crystal, case, functional, remark, result
bare (0001)-oriented β-Si3N4 surface, "N atom (bonded to H and 2 C, and to Si of the surface; donating an H bond to N) of intact adsorbed HNMe2, adsorption density 0.67 nm⁻²", r2SCAN ΔSCF on r2SCAN+rVV10 geometries, "its lab check passed, but had no case like this; the surface is metastable, as it has a lower form", "N 1s binding energy (referenced to the vacuum level of the adsorbate-free surface, calibrated to one measured line) 406.26 eV; nitrogen 1s core-electron binding energy shift (ΔCEBE) from the same level in the substrate 3.62 eV; N 1s BE shift from the substrate line (initial-state part only) 2.96 eV; screening component of the substrate-referenced nitrogen 1s binding-energy shift 0.66 eV"
Si(001)-(2×1):H with a single C atom directly beneath the reaction site, "reaction SiCl2(g) + H* → SiHCl2* (insertion in a surface bond) at a surface Si atom, lateral cell area of 2.36 nm²", transition-state theory on r2SCAN+rVV10, not checked against measurements, "log10 of the surface reaction rate constant in s⁻¹, starting from the adsorbed state, at 800 °C 10.4; log10 of the surface reaction rate constant in s⁻¹, starting from the adsorbed state, at 1000 °C 10.7"
single Li atom on free-standing monolayer 1H-WSe2 with a V_WSe6 vacancy complex (one W and its six Se neighbours missing), at its adsorption site, r2SCAN+rVV10, -, "Li Bader charge 0.90 e; Hirshfeld atomic spin moment, Li 0.00 μB; total spin moment of the cell 1 μB; d_min(Li–W) 3.31 Å"
"MeNH2 adsorbed on Ru(0001), with a full layer of H in fcc hollows", associative (non-dissociative) adsorption at 0.99 nm⁻², r2SCAN+rVV10, -, adsorbate net charge from Bader analysis 0.16 e; change in work function on adsorption (ΔΦ) -1.01 eV